Computed values

| crystal | space group | case | method | result |
|---|---|---|---|---|
| CuAsS | - | (001) slab, ≈11 Å thick, As → Bi substitution at the outermost As sites | PBE+D4 | density of states within about 0.2 eV of the Fermi level 0.382 states/eV per atom |
| Ir<sub>4</sub>Pt | I4/m | - | DFT-PBEsol | density of states within about 0.2 eV of the Fermi level 1.043 states/eV per atom |
| ZrTiN<sub>2</sub> | C2/m | (100) slab, 6.7 Å slab | DFT-PBE | density of states within about 0.2 eV of the Fermi level 0.410 states/eV per atom |
| RhCo | R-3m | (11-20) surface, 4.0 Å film | DFT-PBE | density of states within about 0.2 eV of the Fermi level 1.740 states/eV per atom; spin polarisation near the Fermi level -30.16 %; largest spin moment on one atom 2.041 μB |